anatase titanium dioxide (I4_1/amd), F-N pair (F_O–N_O), charge state 0, Cs symmetry
functional: RPBE at r2SCAN's lattice
mean separation of the defect's nitrogen atom from 3 neighbouring titanium atoms: 1.902 Å
mean separation of the defect's fluorine atom from 2 neighbouring titanium atoms: 2.055 Å